| Formula | Space group | System | Method | Remark | Result |
|---|---|---|---|---|---|
| V2WFe | Fm-3m | Mn substituting for V, 1 in 16 | rev-vdW-DF2 | - | electronic DOS in a window of about ±0.4 eV centered on the Fermi energy 0.902 states/eV per atom; near-E$_{F}$ spin polarization 15.58 % |
| AlW$_{3}$ | Pm$\bar{3}$n | Al-site Zn, sublattice concentration 1/8 | BEEF-vdW | - | electronic DOS in a window of about ±0.4 eV centered on the Fermi energy 0.377 states/eV per atom |
| Pd$_{9}$TaMg$_{2}$ | P4/mmm | - | optPBE-vdW | - | electronic DOS in a window of about ±0.4 eV centered on the Fermi energy 0.702 states/eV per atom |
| Ga$_{6}$PAs$_{5}$ | R3 | neutral P-on-Ga antisite (site 1 of 4), pure-element reservoirs, 24-atom supercell | PBEsol | - | defect formation enthalpy ΔH$_{f}$ 2.31 eV |
| AlInO$_{3}$ (11$\bar{2}$0) | R3c | 7.7 Å slab | r2SCAN+D3(BJ)-ATM | - | CBM depth below vacuum 4.34 eV |
| MgZn4O5 | R3m | - | MS2 | doubtful: it includes the strain energy of another functional's geometry | formation energy -1.73 eV atom⁻¹ |
| Pt$_{2}$La$_{3}$Ge$_{4}$ | C2/m | - | r²SCAN | - | lattice constant a 11.47 Å; cell length b 4.344 Å; c-axis length 8.571 Å; crystal density 8.687 g cm⁻³; mean nearest-neighbor separation 2.719 Å; β (conventional cell) 100.7 ° |
| Ca3Mg2Ag | P4/mmm | - | r2SCAN+rVV10 | - | electronic DOS in a window of about ±0.4 eV centered on the Fermi energy 0.701 states/eV per atom |
| Ni$_{3}$RuLa$_{2}$Si$_{4}$ | P$\bar{4}$m2 | Ru-site Fe, sublattice concentration 1/4 | r²SCAN | - | electronic DOS in a window of about ±0.4 eV centered on the Fermi energy 0.480 states/eV per atom |
| MnNb$_{3}$Se$_{6}$ | P6$_{3}$22 | Se-site I, sublattice concentration 1/24 | PBEsol | - | substitution energy 0.75 eV |
| Y$_{4}$SiSe$_{3}$ (100) | I4/mmm | 5.7 Å slab | r²SCAN | - | surface formation energy 0.66 J/m^2 |
| Cu$_{2}$RbCsF$_{6}$ | I422 | - | HSE06 | - | aggregate shear-wave velocity V$_{S}$ 2.016 km/s; elastic Debye temperature θ$_{D}$ 262.4 K |
| WHfSi (100) | Pnma | 13.8 Å slab | LDA | - | calculated bandgap energy 0.00 eV |
| Sn$_{3}$RuFe$_{2}$ | Imma | - | PET-OMat-S (machine-learned potential) | - | formation energy -0.02 eV atom⁻¹ |
| Zn4SSe2Te | Amm2 | neutral Zn vacancy (next to 2 Se and 2 Te), 32-atom cell | HSE06 | - | calculated widest band gap in the vicinity of the Fermi level 1.242 eV |
| WMoS2Se2 | - | N substituting for S (next to 2 Mo and 1 W) in a sheet, 1 in 12 | vdW-DF-cx | doubtful: it includes the strain energy of another functional's geometry | substitution energy 1.56 eV |